Within r2SCAN meta-GGA, an O vacancy with added 2 H near the interface of amorphous Al2O3 on amorphous SiO2 (5.2 Å into the amorphous Al2O3 from interface 1) (remark: one site in one model; shallow levels aren't counted; the passivant doesn't stay bonded at the defect; includes a wider rearrangement of the stack) is found to have a stable charge state at the VBM of amorphous Al₂O₃ of 4 e and a thermodynamically stable charge state for EF at the a-Al₂O₃ CBM of 0.00 e.